DFT results

r²SCAN+SOC run on tetragonal InMg₂AgTe₄ (I4̄2m, #121), conduction-band electrons finished: Seebeck coefficient at 600 K (doping 1e+18 per cm³) = -394 μV/K, Seebeck coefficient at 600 K (doping 1e+19 per cm³) = -220 μV/K, Seebeck coefficient at 600 K (doping 1e+20 per cm³) = -123 μV/K, Seebeck coefficient at 600 K (doping 1e+21 per cm³) = -55 μV/K
r²SCAN+SOC run on AgCu2SbS4 (I-42m), holes (remark: The undoped crystal's own electrons and holes change the coefficient by 10 μV/K or more up to 10¹⁹ per cm³ at 300 K, up to 10²⁰ at 600 K and up to 10²⁰ at 900 K, and the second set's often at heavier doping and lower temperature too. Those values, of which some even have their sign reversed, hang on the gap, and on giving electrons and holes the same relaxation time. r2SCAN usually makes a gap too narrow. HSE06 gives these bands a gap of 0.72 eV) finished: Seebeck coefficient at 600 K (doping 1e+18 per cm³) = -32 μV/K, Seebeck coefficient at 600 K (doping 1e+19 per cm³) = 45 μV/K, Seebeck coefficient at 600 K (doping 1e+20 per cm³) = 238 μV/K, Seebeck coefficient at 600 K (doping 1e+21 per cm³) = 123 μV/K
HSE06+SOC run on monoclinic HgAg₂GeSeS₃ (Cm, #8), positive charge carriers (holes) finished: Seebeck coefficient at 600 K (doping 1e+18 per cm³) = 700 μV/K, Seebeck coefficient at 600 K (doping 1e+19 per cm³) = 502 μV/K, Seebeck coefficient at 600 K (doping 1e+20 per cm³) = 309 μV/K, Seebeck coefficient at 600 K (doping 1e+21 per cm³) = 134 μV/K
HSE06+SOC run on monoclinic TaGaO₄ (C2/m, #12), positive charge carriers (holes) (remark: The holes are so heavy that they may hop rather than move in bands, which the calculation assumes) finished: Seebeck coefficient at 600 K (doping 1e+18 per cm³) = 856 μV/K, Seebeck coefficient at 600 K (doping 1e+19 per cm³) = 658 μV/K, Seebeck coefficient at 600 K (doping 1e+20 per cm³) = 459 μV/K, Seebeck coefficient at 600 K (doping 1e+21 per cm³) = 260 μV/K
HSE06+SOC run on monoclinic GaSi₃C₃N (Pm, #6), conduction-band electrons finished: Seebeck coefficient at 600 K (doping 1e+18 per cm³) = -532 μV/K, Seebeck coefficient at 600 K (doping 1e+19 per cm³) = -335 μV/K, Seebeck coefficient at 600 K (doping 1e+20 per cm³) = -154 μV/K, Seebeck coefficient at 600 K (doping 1e+21 per cm³) = -65 μV/K
r²SCAN+SOC run on monoclinic CdO₂H₂ (Cm, #8), conduction-band electrons finished: Seebeck coefficient at 600 K (doping 1e+18 per cm³) = -442 μV/K, Seebeck coefficient at 600 K (doping 1e+19 per cm³) = -249 μV/K, Seebeck coefficient at 600 K (doping 1e+20 per cm³) = -90 μV/K
HSE06+SOC run on Bi3In5S12 (C2/m), electrons finished: Seebeck coefficient at 600 K (doping 1e+18 per cm³) = -620 μV/K, Seebeck coefficient at 600 K (doping 1e+19 per cm³) = -422 μV/K, Seebeck coefficient at 600 K (doping 1e+20 per cm³) = -226 μV/K, Seebeck coefficient at 600 K (doping 1e+21 per cm³) = -66 μV/K
r²SCAN+SOC run on PrBi2O4I (P4/mmm), electrons finished: Seebeck coefficient at 600 K (doping 1e+18 per cm³) = -428 μV/K, Seebeck coefficient at 600 K (doping 1e+19 per cm³) = -236 μV/K, Seebeck coefficient at 600 K (doping 1e+20 per cm³) = -83 μV/K
r²SCAN+SOC run on hexagonal ZnSrOTe (P6₃mc, #186), positive charge carriers (holes) finished: Seebeck coefficient at 600 K (doping 1e+18 per cm³) = 524 μV/K, Seebeck coefficient at 600 K (doping 1e+19 per cm³) = 328 μV/K, Seebeck coefficient at 600 K (doping 1e+20 per cm³) = 147 μV/K, Seebeck coefficient at 600 K (doping 1e+21 per cm³) = 44 μV/K
r²SCAN+SOC run on rhombohedral Al₇GaO₁₂ (R3̄, #148), positive charge carriers (holes) finished: Seebeck coefficient at 600 K (doping 1e+18 per cm³) = 807 μV/K, Seebeck coefficient at 600 K (doping 1e+19 per cm³) = 608 μV/K, Seebeck coefficient at 600 K (doping 1e+20 per cm³) = 410 μV/K, Seebeck coefficient at 600 K (doping 1e+21 per cm³) = 213 μV/K
HSE06+SOC run on orthorhombic InP₅ (Pmc2₁, #26), conduction-band electrons finished: Seebeck coefficient at 600 K (doping 1e+18 per cm³) = -571 μV/K, Seebeck coefficient at 600 K (doping 1e+19 per cm³) = -376 μV/K, Seebeck coefficient at 600 K (doping 1e+20 per cm³) = -198 μV/K, Seebeck coefficient at 600 K (doping 1e+21 per cm³) = -96 μV/K
r²SCAN+SOC run on clinocervantite (SbO₂), conduction-band electrons finished: Seebeck coefficient at 600 K (doping 1e+18 per cm³) = -616 μV/K, Seebeck coefficient at 600 K (doping 1e+19 per cm³) = -418 μV/K, Seebeck coefficient at 600 K (doping 1e+20 per cm³) = -224 μV/K, Seebeck coefficient at 600 K (doping 1e+21 per cm³) = -64 μV/K
r²SCAN+SOC run on beta-NaHSO₄, positive charge carriers (holes) (remark: The holes are so heavy that they may hop rather than move in bands, which the calculation assumes) finished: Seebeck coefficient at 600 K (doping 1e+18 per cm³) = 835 μV/K, Seebeck coefficient at 600 K (doping 1e+19 per cm³) = 637 μV/K, Seebeck coefficient at 600 K (doping 1e+20 per cm³) = 438 μV/K, Seebeck coefficient at 600 K (doping 1e+21 per cm³) = 237 μV/K
HSE06+SOC run on hexagonal CuAgY₂O₄ (P6̄m2, #187), conduction-band electrons finished: Seebeck coefficient at 600 K (doping 1e+18 per cm³) = -587 μV/K, Seebeck coefficient at 600 K (doping 1e+19 per cm³) = -390 μV/K, Seebeck coefficient at 600 K (doping 1e+20 per cm³) = -204 μV/K, Seebeck coefficient at 600 K (doping 1e+21 per cm³) = -91 μV/K
r²SCAN+SOC run on orthorhombic InScS₃ (Cmc2₁, #36), conduction-band electrons finished: Seebeck coefficient at 600 K (doping 1e+18 per cm³) = -731 μV/K, Seebeck coefficient at 600 K (doping 1e+19 per cm³) = -533 μV/K, Seebeck coefficient at 600 K (doping 1e+20 per cm³) = -336 μV/K, Seebeck coefficient at 600 K (doping 1e+21 per cm³) = -147 μV/K
HSE06+SOC run on rynersonite (Ta₂CaO₆), positive charge carriers (holes) (remark: The holes are so heavy that they may hop rather than move in bands, which the calculation assumes) finished: Seebeck coefficient at 600 K (doping 1e+18 per cm³) = 846 μV/K, Seebeck coefficient at 600 K (doping 1e+19 per cm³) = 648 μV/K, Seebeck coefficient at 600 K (doping 1e+20 per cm³) = 450 μV/K, Seebeck coefficient at 600 K (doping 1e+21 per cm³) = 258 μV/K
HSE06+SOC run on MgZnSnSe4 (I-4), holes finished: Seebeck coefficient at 600 K (doping 1e+18 per cm³) = 636 μV/K, Seebeck coefficient at 600 K (doping 1e+19 per cm³) = 440 μV/K, Seebeck coefficient at 600 K (doping 1e+20 per cm³) = 256 μV/K, Seebeck coefficient at 600 K (doping 1e+21 per cm³) = 111 μV/K
HSE06+SOC run on monoclinic SnPtS₄ (P2/m, #10), conduction-band electrons finished: Seebeck coefficient at 600 K (doping 1e+18 per cm³) = -681 μV/K, Seebeck coefficient at 600 K (doping 1e+19 per cm³) = -484 μV/K, Seebeck coefficient at 600 K (doping 1e+20 per cm³) = -292 μV/K, Seebeck coefficient at 600 K (doping 1e+21 per cm³) = -133 μV/K
r²SCAN+SOC run on monoclinic CuNaO₂ (C2/m, #12), positive charge carriers (holes) (remark: The undoped crystal's own electrons and holes change the coefficient by 10 μV/K or more up to 10¹⁸ per cm³ at 600 K and up to 10¹⁹ at 900 K, and the second set's often at heavier doping and lower temperature too. Those values, of which some even have their sign reversed, hang on the gap, and on giving electrons and holes the same relaxation time. r2SCAN usually makes a gap too narrow. HSE06 gives these bands a gap of 2.52 eV) finished: Seebeck coefficient at 600 K (doping 1e+18 per cm³) = 749 μV/K, Seebeck coefficient at 600 K (doping 1e+19 per cm³) = 664 μV/K, Seebeck coefficient at 600 K (doping 1e+20 per cm³) = 467 μV/K, Seebeck coefficient at 600 K (doping 1e+21 per cm³) = 270 μV/K
r²SCAN+SOC run on antiperovskite Ca3SnO (Pm-3m), electrons (remark: The undoped crystal's own electrons and holes change the coefficient by 10 μV/K or more up to 10¹⁸ per cm³ at 300 K, up to 10¹⁹ at 600 K and up to 10²⁰ at 900 K, and the second set's often at heavier doping and lower temperature too. Those values hang on the gap, and on giving electrons and holes the same relaxation time. r2SCAN usually makes a gap too narrow. HSE06 gives these bands a gap of 0.23 eV) finished: Seebeck coefficient at 600 K (doping 1e+18 per cm³) = -29 μV/K, Seebeck coefficient at 600 K (doping 1e+19 per cm³) = -125 μV/K, Seebeck coefficient at 600 K (doping 1e+20 per cm³) = -97 μV/K
r²SCAN+SOC run on orthorhombic RhLaO₃, conduction-band electrons (remark: The undoped crystal's own electrons and holes change the coefficient by 10 μV/K or more up to 10¹⁸ per cm³ at 600 K and up to 10¹⁹ at 900 K, and the second set's often at heavier doping and lower temperature too. Those values hang on the gap, and on giving electrons and holes the same relaxation time. r2SCAN usually makes a gap too narrow. HSE06 gives these bands a gap of 2.12 eV) finished: Seebeck coefficient at 600 K (doping 1e+18 per cm³) = -772 μV/K, Seebeck coefficient at 600 K (doping 1e+19 per cm³) = -610 μV/K, Seebeck coefficient at 600 K (doping 1e+20 per cm³) = -412 μV/K, Seebeck coefficient at 600 K (doping 1e+21 per cm³) = -220 μV/K
r²SCAN+SOC run on hexagonal Ga₄Se₃S (P6₃mc, #186), conduction-band electrons finished: Seebeck coefficient at 600 K (doping 1e+18 per cm³) = -617 μV/K, Seebeck coefficient at 600 K (doping 1e+19 per cm³) = -420 μV/K, Seebeck coefficient at 600 K (doping 1e+20 per cm³) = -231 μV/K, Seebeck coefficient at 600 K (doping 1e+21 per cm³) = -89 μV/K
HSE06+SOC run on trigonal Zn₂Sr₂O₂TeS (P3m1, #156), positive charge carriers (holes) finished: Seebeck coefficient at 600 K (doping 1e+18 per cm³) = 480 μV/K, Seebeck coefficient at 600 K (doping 1e+19 per cm³) = 282 μV/K, Seebeck coefficient at 600 K (doping 1e+20 per cm³) = 95 μV/K
r²SCAN+SOC run on hexagonal MgBaSiO₄ (P6₃, #173), positive charge carriers (holes) (remark: The holes are so heavy that they may hop rather than move in bands, which the calculation assumes) finished: Seebeck coefficient at 600 K (doping 1e+18 per cm³) = 844 μV/K, Seebeck coefficient at 600 K (doping 1e+19 per cm³) = 646 μV/K, Seebeck coefficient at 600 K (doping 1e+20 per cm³) = 447 μV/K, Seebeck coefficient at 600 K (doping 1e+21 per cm³) = 251 μV/K
HSE06+SOC run on monoclinic AuLiF₄ (C2/c, #15), conduction-band electrons finished: Seebeck coefficient at 600 K (doping 1e+18 per cm³) = -834 μV/K, Seebeck coefficient at 600 K (doping 1e+19 per cm³) = -636 μV/K, Seebeck coefficient at 600 K (doping 1e+20 per cm³) = -438 μV/K, Seebeck coefficient at 600 K (doping 1e+21 per cm³) = -241 μV/K
HSE06+SOC run on Al2Si2O7 (C2/c), holes finished: Seebeck coefficient at 600 K (doping 1e+18 per cm³) = 782 μV/K, Seebeck coefficient at 600 K (doping 1e+19 per cm³) = 584 μV/K, Seebeck coefficient at 600 K (doping 1e+20 per cm³) = 386 μV/K, Seebeck coefficient at 600 K (doping 1e+21 per cm³) = 195 μV/K
r²SCAN+SOC run on Zr3TiS8 (R-3m), holes (remark: The undoped crystal's own electrons and holes change the coefficient by 10 μV/K or more up to 10¹⁸ per cm³ at 600 K and up to 10¹⁹ at 900 K, and the second set's often at heavier doping and lower temperature too. Those values hang on the gap, and on giving electrons and holes the same relaxation time. r2SCAN usually makes a gap too narrow. HSE06 gives these bands a gap of 1.28 eV) finished: Seebeck coefficient at 600 K (doping 1e+18 per cm³) = 672 μV/K, Seebeck coefficient at 600 K (doping 1e+19 per cm³) = 488 μV/K, Seebeck coefficient at 600 K (doping 1e+20 per cm³) = 291 μV/K, Seebeck coefficient at 600 K (doping 1e+21 per cm³) = 113 μV/K
HSE06+SOC run on orthorhombic HgAg₂GeTe₂S₂ (Fmm2, #42), conduction-band electrons finished: Seebeck coefficient at 600 K (doping 1e+18 per cm³) = -304 μV/K, Seebeck coefficient at 600 K (doping 1e+19 per cm³) = -158 μV/K, Seebeck coefficient at 600 K (doping 1e+20 per cm³) = -84 μV/K
r²SCAN+SOC run on köttigite (Zn₃(AsO₄)₂·8H₂O), positive charge carriers (holes) (remark: The holes are so heavy that they may hop rather than move in bands, which the calculation assumes) finished: Seebeck coefficient at 600 K (doping 1e+18 per cm³) = 776 μV/K, Seebeck coefficient at 600 K (doping 1e+19 per cm³) = 578 μV/K, Seebeck coefficient at 600 K (doping 1e+20 per cm³) = 380 μV/K, Seebeck coefficient at 600 K (doping 1e+21 per cm³) = 181 μV/K
HSE06+SOC run on triclinic Cd₂P₂O₇ (P1̄, #2), positive charge carriers (holes) finished: Seebeck coefficient at 600 K (doping 1e+18 per cm³) = 748 μV/K, Seebeck coefficient at 600 K (doping 1e+19 per cm³) = 549 μV/K, Seebeck coefficient at 600 K (doping 1e+20 per cm³) = 352 μV/K, Seebeck coefficient at 600 K (doping 1e+21 per cm³) = 166 μV/K
HSE06+SOC run on monoclinic RbPO₃ (P2₁/c, #14), positive charge carriers (holes) (remark: The holes are so heavy that they may hop rather than move in bands, which the calculation assumes) finished: Seebeck coefficient at 600 K (doping 1e+18 per cm³) = 810 μV/K, Seebeck coefficient at 600 K (doping 1e+19 per cm³) = 612 μV/K, Seebeck coefficient at 600 K (doping 1e+20 per cm³) = 414 μV/K, Seebeck coefficient at 600 K (doping 1e+21 per cm³) = 215 μV/K
HSE06+SOC run on trigonal Pt₂AgSe₃ (P3̄m1, #164), conduction-band electrons finished: Seebeck coefficient at 600 K (doping 1e+18 per cm³) = -498 μV/K, Seebeck coefficient at 600 K (doping 1e+19 per cm³) = -394 μV/K, Seebeck coefficient at 600 K (doping 1e+20 per cm³) = -212 μV/K, Seebeck coefficient at 600 K (doping 1e+21 per cm³) = -70 μV/K